Simulation summary

[PBE0-D3(BJ)] the gas-phase reaction SiMe3(NC4H8) → SiMe2(NC4H8) + Me, NC4H8: pyrrolidino: Si-C internuclear distance to the outgoing ligand in the undissociated reactant = 1.878 angstrom, overall Wiberg-Mayer bond order between the leaving ligand and the rest of the complex = 0.84, relaxed force constant of the dissociating bond = 275 N/m, Q_Bader(L), L = leaving ligand, reactant geometry = -0.72 e, electronic dissociation energy to frozen fragments = 416 kJ/mol
[PBE0-D3(BJ)] the gas-phase reaction Si(CH2Ph)Cl3 → SiCl3 + CH2Ph: Si-C internuclear distance to the outgoing ligand in the undissociated reactant = 1.859 angstrom, overall Wiberg-Mayer bond order between the leaving ligand and the rest of the complex = 0.84, relaxed force constant of the dissociating bond = 285 N/m, Q_Bader(L), L = leaving ligand, reactant geometry = -0.63 e, electronic dissociation energy to frozen fragments = 385 kJ/mol
[PBE0-D3(BJ)] gas-phase reaction SiMe2 → SiMe + Me: Si-C internuclear distance to the outgoing ligand in the undissociated reactant = 1.896 angstrom, overall Wiberg-Mayer bond order between the leaving ligand and the rest of the complex = 0.97, relaxed force constant of the dissociating bond = 244 N/m, Q_Bader(L), L = leaving ligand, reactant geometry = -0.71 e, electronic dissociation energy to frozen fragments = 352 kJ/mol
[PBE0-D3(BJ)] gas-phase reaction SiH3(nPr) → SiH3 + nPr: Si-C internuclear distance to the outgoing ligand in the undissociated reactant = 1.875 angstrom, overall Wiberg-Mayer bond order between the leaving ligand and the rest of the complex = 0.93, relaxed force constant of the dissociating bond = 281 N/m, Q_Bader(L), L = leaving ligand, reactant geometry = -0.67 e, electronic dissociation energy to frozen fragments = 395 kJ/mol
[PBE0-D3(BJ)] the gas-phase reaction SiMe3(nPr) → SiMe3 + nPr: Si-C internuclear distance to the outgoing ligand in the undissociated reactant = 1.882 angstrom, overall Wiberg-Mayer bond order between the leaving ligand and the rest of the complex = 0.87, relaxed force constant of the dissociating bond = 276 N/m, Q_Bader(L), L = leaving ligand, reactant geometry = -0.71 e, electronic dissociation energy to frozen fragments = 406 kJ/mol
[PBE0-D3(BJ)] gas-phase reaction SiMe(OH)3 → Si(OH)3 + Me: Si-C internuclear distance to the outgoing ligand in the undissociated reactant = 1.846 angstrom, overall Wiberg-Mayer bond order between the leaving ligand and the rest of the complex = 0.82, relaxed force constant of the dissociating bond = 309 N/m, Q_Bader(L), L = leaving ligand, reactant geometry = -0.70 e, electronic dissociation energy to frozen fragments = 447 kJ/mol
[PBE0-D3(BJ)] gas-phase reaction SiPh(NMe2)3 → Si(NMe2)3 + Ph: Si-C internuclear distance to the outgoing ligand in the undissociated reactant = 1.875 angstrom, overall Wiberg-Mayer bond order between the leaving ligand and the rest of the complex = 0.80, relaxed force constant of the dissociating bond = 287 N/m, Q_Bader(L), L = leaving ligand, reactant geometry = -0.73 e, electronic dissociation energy to frozen fragments = 446 kJ/mol
[PBE0-D3(BJ)] gas-phase reaction SiH3(iBu) → SiH3 + iBu: Si-C internuclear distance to the outgoing ligand in the undissociated reactant = 1.878 angstrom, overall Wiberg-Mayer bond order between the leaving ligand and the rest of the complex = 0.94, relaxed force constant of the dissociating bond = 276 N/m, Q_Bader(L), L = leaving ligand, reactant geometry = -0.67 e, electronic dissociation energy to frozen fragments = 396 kJ/mol